We ran r²SCAN with semicore states on a Zn atom (bonded to 4 O at 1.99 to 2.03 Å) in InGaZnO₄ in the amorphous state (sample 7, generated by quenching, no defect introduced) (remark: such values missed their lab check; a learned potential made the glass) and found that its C_Q(⁶⁷Zn) is -14.0 MHz.